compound	case	functional	remark	result
β-Si3N4(0001) with 6.0 NH2 and 6.0 NH per nm²	C atom (in CH3O3S, which has no bond to the surface; bonded to 3 H and S) of reacted MeSO3H (split into CH3O3S (with no bond to the surface) and H (on N)), coverage 0.67 per nm²	HSE06 ΔSCF on r²SCAN+rVV10 geometries	not checked against measurements; other products may be lower	C 1s XPS chemical shift vs. gas-phase CH3SO3H (C bonded to 3 H and S) -2.60 eV
nonpolar orthorhombic Pbcn polymorph of HfO<sub>2</sub> at cation fractions of 12.5% La and 12.5% Ta	zero pressure, one Hf<sub>24</sub>La<sub>4</sub>Ta<sub>4</sub>O<sub>64</sub> SQS	r²SCAN+rVV10	-	La effective coordination number 6.6; mean bond length at La sites 2.396 Å; Hf effective coordination number 5.9; mean bond length at Hf sites 2.096 Å; Ta effective coordination number 5.8; mean bond length at Ta sites 1.990 Å
bare Mo(110) surface	H2 adsorbed on a full inhibitor layer of hexafluoroacetylacetone (enol) (bound by Hhfac → C5HO2F6* + ½ H2; 2.6 per nm²), simulation cell cross-section 1.54 nm²	optB88-vdW//r²SCAN+rVV10	r2SCAN+rVV10 missed its lab check on layers' densities and losses	E<sub>ads</sub> of the molecule (negative = bound) -0.30 eV
sigma-3 asymmetric tilt grain boundary (77-5)/(-1 -1 11) with tilt axis [1-10] in fcc Ir	-	DFT-r2SCAN	this method missed its lab check	E<sub>GB</sub> 1.48 J/m^2; excess volume per unit interface area 0.25 Å